DFT-r2SCAN predicts that Sr2AgZn3Sn4 [P-4m2] has an elastic stiffness C11 of 70.3 GPa, an elastic stiffness C12 of 50.9 GPa, an elastic stiffness C13 of 37.2 GPa, an elastic stiffness C33 of 94.9 GPa and an elastic stiffness C66 of 26.4 GPa. DFT-r2SCAN predicts that SrCa2CuF8 [P-1] has an elastic stiffness C45 of -2.4 GPa, an elastic stiffness C46 of -2.4 GPa and an elastic stiffness C56 of 1.7 GPa.